First-principles data

crystal & symmetry & system & functional & remark & result \\
\hline
Rh$_3$Ni$_3$S$_8$ & R-3m, No. 166 & dilute solid solution of iron & DFT-r2SCAN & it replaces Ni; with a chemical potential of -0.58 eV for the replaced atom & heat of solution from its element -0.70 eV \\
polar orthorhombic zirconium(IV) oxide & - & (010) slab, O-terminated, with Zr, O and O beneath & DFT-r2SCAN & - & outer atoms move out from slab middle (O) -0.06 Å \\
wurtz-stannite MgCu$_2$SiSe$_4$ & - & Li$_{Mg}$ & r2SCAN with HSE06 band edges & - & transition level above valence band (0/-1) 0.11 eV; transition level below conduction band (0/-1) 1.99 eV \\
Cr$_2$NiS$_4$ & C2/m, No. 12 & (100) slab, terminated by a half layer of Ni, with S beneath & DFT-r2SCAN & - & tensile surface stress averaged over directions 0.6 N/m \\
Mg$_{0.625}$Cr$_{0.375}$S & Fm-3m, No. 225 & statistically disordered mixed crystal & DFT-r2SCAN & - & mean sizes of spin moments in atomic spheres (Cr) 3.45 μB \\
Th2S3-type Ti2O3 & Pnma & (001) surface, ending in TiO over O, from the bulk band edges & r2SCAN+U & - & ionization potential 3.77 eV \\
germanium(II) fluoride & P2$_1$2$_1$2$_1$, No. 19 & (010) slab, terminated by a half layer of Ge, with F, F, F, F, 2 Ge and F beneath, from the bulk band edges & r2SCAN+rVV10 & - & ionization potential 6.68 eV \\
K$_6$Si$_2$O$_7$ & P2$_1$/c, No. 14 & C$_{O}$, crystallographic site 2a located at 0, 0, 0 & DD-RSH-CAM & - & transition level above valence band (-1/-2) 7.12 eV; transition level below conduction band (-1/-2) 0.82 eV \\
β-bismuth(III) fluoride & - & (001) slab, terminated by 2 F, with F beneath & DFT-r2SCAN & - & empty surface states below conduction bottom 0.17 eV; tensile surface stress averaged over directions 0.0 N/m \\
Ga$_3$Cu$_3$SiSe$_8$ & P-4, No. 81 & Cr$_{Cu}$, crystallographic site 1a located at 0, 0, 0 & DD-RSH-CAM & - & transition level below conduction band (+1/0) 0.97 eV \\
Au$_2$BaP$_4$ & Fddd, No. 70 & neutral V$_{Ba}$, Ba-rich & DFT-r2SCAN & - & formation energy 4.15 eV \\
HfMo2O8 & P-31c & F on O's site, site 12i at 0.05 0.36 0.8 & r2SCAN+rVV10 with HSE06 band edges & further charges may be stable & transition level above valence band (+1/0) 3.76 eV; transition level below conduction band (+1/0) 0.91 eV \\
AlCuTeSe & Cc, No. 9 & Te$_{Se}$, growth conditions giving the lowest defect formation energy & r2SCAN with HSE06 band edges & - & formation energy with Fermi level at valence band top (charge 0) 0.06 eV; formation energy with Fermi level at valence band top (charge -1) 2.72 eV; formation energy with Fermi level at valence band top (charge -2) 4.61 eV \\
ReB2-type tungsten diboride & - & (0001) slab, B-terminated, with B beneath & DFT-r2SCAN & - & work function 5.06 eV \\
Hf$_2$ON$_2$ & I4/mmm, No. 139 & H$_{i}$, growth conditions giving the lowest defect formation energy & r2SCAN with HSE06 band edges & - & formation energy with Fermi level in mid gap 1.15 eV \\
BaSnS3 & Pnma & Sn vacancy, in the growth that favours it most & r2SCAN+rVV10 with HSE06 band edges & - & formation energy with Fermi level at valence band top (charge +2) -0.10 eV; formation energy with Fermi level at valence band top (charge 0) 1.63 eV; formation energy with Fermi level at valence band top (charge -1) 3.38 eV; formation energy with Fermi level at valence band top (charge -2) 4.61 eV; formation energy with Fermi level at valence band top (charge -3) 7.03 eV; formation energy with Fermi level at valence band top (charge -4) 8.63 eV \\
Sc5Ge4 & Pnma & neutral Sc vacancy, site 4c at 0.21 0.25 0.0, Sc-rich & DFT-r2SCAN & - & formation energy 2.82 eV \\
Mn2HfS4 & P4122 & neutral S vacancy, site 8d at 0.01 0.25 0.75, S-rich & DFT-r2SCAN & - & formation energy 3.32 eV \\
hexagonal lanthanum sesquioxide & - & Ge$_{La}$-H$_{i}$ associate & DFT-HSE06 & the host may rearrange around Ge_La–H_i(0) & transition level above valence band (+2/0) 3.21 eV; transition level below conduction band (+2/0) 2.10 eV \\
DySBr & Pmmn & (013) surface, ending in Br over Dy, Br, 2 S, Dy and Br, from the bulk band edges & DFT-HSE06 & 4f levels left out & electron affinity 3.56 eV \\
GeSe$_2$O$_6$ & Pa-3, No. 205 & As$_{Ge}$, growth conditions giving the lowest defect formation energy & r2SCAN with HSE06 band edges & - & formation energy with Fermi level at valence band top (charge +1) -2.52 eV; formation energy with Fermi level at valence band top (charge 0) 1.27 eV; formation energy with Fermi level at valence band top (charge -1) 4.76 eV \\
Be$_2$GeSiAs$_4$ & I-4, No. 82 & Li$_{Be}$, Wyckoff 2c, x = 0, y = 0.5, z = 0.25, in the chemical potential limit that most favors the defect & r2SCAN with HSE06 band edges & - & formation energy with Fermi level at valence band top (charge 0) 1.30 eV; formation energy with Fermi level at valence band top (charge -1) 1.34 eV \\
Sr4AgF10 & R-3m & (01-18) surface, ending in F over Sr, from the bulk band edges & DFT-r2SCAN & - & ionization potential 5.85 eV \\
Nb$_2$InO$_6$ & C2/m, No. 12 & (201) slab, O-terminated, with O and InNb$_2$O$_2$ beneath & DFT-r2SCAN & - & outer atoms move out from slab middle (O) -0.06 Å \\